Computed values

crystal	symmetry	system	theory	result	experiment
trigonal GaGeAsO6	No. 149	-	G0W0@r²SCAN (with r²SCAN's spin-orbit coupling added)	computed least direct gap by G0W0 with spin-orbit coupling 4.53 eV; computed excess of the least direct gap over the band gap by G0W0 with spin-orbit coupling 0.03 eV	-
cubic samarium oxide (Sm2O3)	No. 206	(110) facet	r2SCAN	surface energy 1.23 J/m2	-
Al4Mo2O9	P-3c1	-	r2SCAN	density 5.26 g/cm³; energy above competing phases 37 meV/atom; cohesive energy 6.21 eV/atom	-
monoclinic Cd4ZnBe3S8	No. 7	substitutional Na impurity at the Cd site (Na_{Cd})	the study of a defect (r²SCAN+rVV10, against HSE06's band edges, with one trapped carrier's self-interaction removed)	defect's formation energy in mid-gap, under the growth that favours it 0.13 eV	-
monoclinic Sr2BeO3	No. 15	-	r2SCAN	net moment 0.00 μB/atom	-
Rh2SnTe	P21	-	r²SCAN+rVV10	volume 18.3 Å³/atom	-
monoclinic In3Al3SiS8	No. 5	-	r²SCAN+rVV10	energy of formation -0.94 eV/atom	-
Cu2Sb	P4/nmm	-	r2SCAN	density 8.53 g/cm³; energy above competing phases 31 meV/atom; cohesive energy 3.41 eV/atom; states at Fermi level 0.27 per eV per atom	density 8.42 g/cm³ (cuprostibite, calculated from cell, natural mineral, X-ray)